Computed values

| Crystal | Space group | System | Method | Remark | Volume [Å³/atom] |
|---|---|---|---|---|---|
| Cd3ZnS4 | P3m1 | - | PET-OMat-S (machine-learned potential) | - | 24.7 |
| Cu3O | P-31m | - | AM05 | - | 10.6 |
| monoclinic La2YF3Br6 | C2/m | - | PET-MAD-S 1.6+D3(BJ) (machine-learned potential) | doubtful: it relaxed to a cell whose proportions differ from the given one's by over 8% | 29.0 |
| orthorhombic ordered Ga0.2Al0.8N | Immm | at 9 gigapascals | PET-OMat-S (machine-learned potential) | - | 8.4 |
| hexagonal Zn3GaAl | P63mc | - | PET-OMat-S (machine-learned potential) | - | 16.2 |
| rhombohedral CaTlSeBr | R3m | - | rVV10 | - | 31.5 |
| monoclinic ZrMoS4 | Pm | (001) in-plane biaxial strain of +3% | rVV10 | - | 21.1 |
| Ga5N2As3 | R3m | at 3 GPa | r²SCAN+D3(BJ)-ATM | - | 17.2 |